First-principles data

Calculations on ThC7 in C2/m with r²SCAN yield a volume per atom of 10.9 Å³/atom.